Formula & Space group & Theory & Remark & Magnetization M [Bohr magnetons per atom] \\
\hline
SrTi3O4 & P-1 & r2SCAN+U & - & 0.00 \\
HoB$_{3}$O$_{6}$ & R-3 & r2SCAN+rVV10 & 4f moments left out & 0.00 \\
KClO3 phase II & R3m & r²SCAN & - & 0.00 \\
Fe$_{2}$TiSc & Cmcm & GGA-PBEsol & the magnetic order is undecided & 0.08 \\
Pt2CuIn & I4/mmm & r²SCAN & - & 0.00 \\
AlAuZr & F-43m & r²SCAN & - & 0.00 \\
Sc2Au4ZnAl & P-3m1 & r²SCAN & - & 0.00 \\
VNbSrO$_{6}$ & Pnc2 & r²SCAN & - & 0.00 \\
Tl$_{5}$Au$_{2}$Tc & P2$_{1}$/m & r²SCAN & - & 0.00 \\
NbY$_{2}$S$_{5}$ & Pnnm & r2SCAN+rVV10 & - & 0.00 \\
CsCl-type RbCl & - & r2SCAN+rVV10 & - & 0.00 \\
Al$_{2}$Sr$_{2}$O$_{5}$ & Pca2$_{1}$ & r²SCAN & - & 0.00 \\